Calculated properties

When Cr substituting for W in a sheet of WMo2S6 (1 in 4) is calculated with TPSS, the E_vac − E_VBM is 5.9 eV.
When MgCd6S3Te4 (R3m, no. 160) is calculated with r2SCAN, the cell parameter a is 4.418 angstrom and the unit-cell parameter c is 75.96 angstrom.
When Sn substituting for Ga (site 2 of 2) in Ga5Al3As8 (P-4m2) (1 in 20) is calculated with HSE06 (remark: doubtful: the k-mesh, or the interpolation on it, may be too coarse), the theoretical widest band gap in the vicinity of the Fermi level is 1.600 eV.
When a (100)-oriented surface of BaSr2CaSb2O (I4mm, no. 107) (4.9 Å film) is calculated with HSE06, the E_vac − E_VBM is 2.8 eV.
We ran HSE12s on a (110)-oriented surface of CoPdNi2 (P4/mmm, no. 123) (9.1 Å film) (remark: doubtful: the cells may be in different spin or electronic states, so their differences needn't come from the stated change) and found that its WF is 4.3 eV.
When a substitutional W impurity (W_Ag) (site 1 of 2) in 4H hexagonal Ag (1 in 36) is calculated with HSE06 (remark: doubtful), the density of states N(E) averaged over approximately EF ± 0.4 eV is 0.289 states/eV per atom.
We ran PBEsol on a (001)-oriented surface of ZnAs2 (P4_32_12, no. 96) (9.7 Å film) and found that its surface energy σ is 0.4 J/m^2.
When a (101)-oriented surface of Ti2Rh4Ni2B (I4/mmm, no. 139) (8.8 Å film) is calculated with r2SCAN+rVV10, the density of states N(E) averaged over approximately EF ± 0.2 eV is 0.931 states/eV per atom.